r2SCAN meta-GGA run on tetragonal intermetallic MgHf2ZnAl8 (space group I-4m2) finished: average volume per atom = 16.9 Å3/atom
r2SCAN meta-GGA run on Ti3H (space group R3m) finished: average volume per atom = 13.6 Å3/atom
r²SCAN+rVV10 run on rhombohedral Li3Cd20SbSe24 (space group R3) finished: average volume per atom = 27.9 Å3/atom
r²SCAN+rVV10 run on CsK3AcBi3S8 (space group R-3m) finished: average volume per atom = 29.1 Å3/atom